Calculated properties

According to HSE06, Hg3S2Se (P63mc) (+1% biaxial strain in the (0001) plane) has an elastic strain energy of 1.578 meV per atom and an average in-plane stress (tensile positive) of 0.948 GPa.
According to PET-OMAD-S (machine-learned potential), γ-germanium nitride (Fd-3m) (-0.8% biaxial strain in the (110) plane) has an elastic strain energy of 2.065 meV per atom and an average in-plane stress (tensile positive) of -4.240 GPa.
At the MACE-MPA-0 (machine-learned potential) level, Hf2NPd (Cmcm) (+3% uniaxial strain along [100]) shows an elastic strain energy of 8.647 meV per atom and a longitudinal stress in uniaxial tension (+) or compression (−) of 6.090 GPa.
According to PBEsol, Cs2F6Tc (P-3m1) (+0.75% shear strain between [1-100] and [0001]) has an elastic strain energy of 0.034 meV per atom and a shear stress τ of 0.074 GPa.
At the PBEsol level, rock-salt SnSe (Fm-3m) (+2.25% biaxial strain in the (111) plane) shows an elastic strain energy of 6.162 meV per atom and an average in-plane stress (tensile positive) of 1.664 GPa.
At the PBEsol level, CoPd3 (P63/mmc) (+0.75% biaxial strain in the (0001) plane) shows an elastic strain energy of 1.668 meV per atom and an average in-plane stress (tensile positive) of 2.442 GPa.
According to CHGNet 0.3.0 (machine-learned potential), Pb4Se2SnTe3 (R-3m) (+1.5% biaxial strain in the (0001) plane) has an elastic strain energy of 0.840 meV per atom and an average in-plane stress (tensile positive) of 0.277 GPa.
At the r²SCAN level, Al3As2GaP2 (Amm2) (-2.4% biaxial strain in the (010) plane, other dimensions held) shows an elastic strain energy of 16.43 meV per atom and an average in-plane stress (tensile positive) of -5.317 GPa.
According to PET-MAD-S 1.6 (machine-learned potential), Mo4Ti3 (I4/mmm) (+1.6% biaxial strain in the (001) plane, other dimensions held) has an elastic strain energy of 9.202 meV per atom and an average in-plane stress (tensile positive) of 5.577 GPa.
According to PET-OMat-S (machine-learned potential), LaZnAl (P63mc) (+2.25% shear strain between [11-20] and [1-100]) has an elastic strain energy of 1.343 meV per atom and a shear stress τ of 0.793 GPa.
According to PBEsol, Sn4Ge2Se3Te3 (P2/m) (+1% biaxial strain in the (001) plane) has an elastic strain energy of 1.231 meV per atom and an average in-plane stress (tensile positive) of 0.769 GPa.
According to PET-OMat-S (machine-learned potential), Cr6InSi (Pm-3) (+2% biaxial strain in the (001) plane, other dimensions held) has an elastic strain energy of 12.36 meV per atom and an average in-plane stress (tensile positive) of 7.289 GPa.
At the PET-OMAD-S (machine-learned potential) level, H4Hg2N2BrCl (Pmm2) (-1.2% biaxial strain in the (001) plane) shows an elastic strain energy of 0.663 meV per atom and an average in-plane stress (tensile positive) of -0.564 GPa.
According to r²SCAN, Cu7Ag2 (P-31m) (+3% shear strain between [0001] and [1-100]) has an elastic strain energy of 1.727 meV per atom and a shear stress τ of 1.409 GPa.
At the PET-MAD-S 1.6 (machine-learned potential) level, Ge2SnTe4 (C2/m) (-0.8% biaxial strain in the (001) plane) shows an elastic strain energy of 0.650 meV per atom and an average in-plane stress (tensile positive) of -0.426 GPa.
According to rev-vdW-DF2, Hf4S4Se6Sn (P3m1) (+1% uniaxial strain along [1-100]) has an elastic strain energy of 0.828 meV per atom and a longitudinal stress in uniaxial tension (+) or compression (−) of 1.155 GPa.